Task: estimate the r²SCAN with HSE06 band edges result for O-site Cl (Cl_{O}) in beta-BeO (optimal growth conditions for forming the defect).
Answer: formation energy with the Fermi level at midgap 2.69 eV